Computed values

Within optB88-vdW, Pt2Hg3Sn [R3m] is found to have a theoretical E$_{gap}$ of 0.00 eV.
Within GGA-PBEsol, YScN$_2$ [P4/mmm, no. 123] (on the lattice of ScInN2) is found to have a theoretical E$_{gap}$ of 0.00 eV.
AlBNAs [P-6m2, no. 187] (at 3 GPa) was studied in HSE06, where its theoretical E$_{gap}$ equals 0.00 eV.
Within r²SCAN, a sheet of ZrHfSb$_2$ICl is found to have a theoretical E$_{gap}$ of 0.00 eV.
Within LDA, GeH [P4$_2$/mmc, no. 131] is found to have a theoretical E$_{gap}$ of 0.00 eV.
FeSi-type OsSi was studied in LDA, where its theoretical E$_{gap}$ equals 0.50 eV. In the lab, OsSi (P213) shows a band gap of 0.34 eV (cubic).
SnGeS$_2$Te$_2$ [Pm, no. 6] (at 1.5 GPa) was studied in r2SCAN+D3(BJ), where its theoretical E$_{gap}$ equals 0.00 eV.
A sheet of ScGe$_2$SbS$_5$ (+1.5% biaxial strain in its plane) was studied in PBEsol+SOC, where its theoretical E$_{gap}$ equals 0.70 eV.
Within GGA-PBEsol, WHfO$_5$ [Pmm2, no. 25] (+2% biaxial strain in the (001) plane) is found to have a theoretical E$_{gap}$ of 0.24 eV.
Ge$_2$Al$_2$O$_5$ [P-3m1, no. 164] (on the lattice of Ge2Ga2O5) was studied in r2SCAN+rVV10, where its theoretical E$_{gap}$ equals 0.44 eV.
Within GW (G0W0@PBEsol), PtTiSi [F-43m, no. 216] is found to have a theoretical E$_{gap}$ of 1.27 eV.
Within GGA-PBE, LiNiO6Cl [P312] (+2% biaxial strain in the (11-20) plane, other dimensions held) is found to have a theoretical E$_{gap}$ of 1.04 eV.
Within PBE0@PBE, Rb$_2$GeS$_3$ [C2/m, no. 12] is found to have a theoretical E$_{gap}$ of 4.04 eV.
Sn$_2$TiS$_4$Se$_2$ [P-3m1, no. 164] was studied in PBE+D3(BJ), where its theoretical E$_{gap}$ equals 0.26 eV.
Al$_5$PAs$_2$Sb$_2$ [Cm, no. 8] was studied in GGA-PBE, where its theoretical E$_{gap}$ equals 0.91 eV.
Zr$_2$SrSnO$_6$ [Amm2, no. 38] was studied in GGA-PBEsol, where its theoretical E$_{gap}$ equals 3.33 eV.
TiWV$_2$O$_8$ [Pm, no. 6] was studied in GGA-PBEsol, where its theoretical E$_{gap}$ equals 0.00 eV.
Within PBE+D3(BJ), AlB$_5$N$_6$ [Amm2, no. 38] is found to have a theoretical E$_{gap}$ of 2.98 eV.
Within optB88-vdW, Ti$_3$TaSi$_3$Ge [Pm, no. 6] (+3.6% shear strain between [100] and [010]) is found to have a theoretical E$_{gap}$ of 0.00 eV.
Within HSE06, ZnCdO$_2$ [P3m1, no. 156] is found to have a theoretical E$_{gap}$ of 1.47 eV.
Within GGA-PBE, AuKSeO$_6$ [P312, no. 149] is found to have a theoretical E$_{gap}$ of 1.46 eV.
Bi2O2Se [I4/mmm] was studied in HSE06, where its theoretical E$_{gap}$ equals 0.99 eV.
the barium hafnium iron silicide BaHfFe2Si2 [P4mm] (biaxial ε_∥ = -1.6%, (100) plane) was studied in LDA, where its theoretical E$_{gap}$ equals 0.00 eV.
InTiO3 [Pm-3m] was studied in LDA, where its theoretical E$_{gap}$ equals 0.00 eV.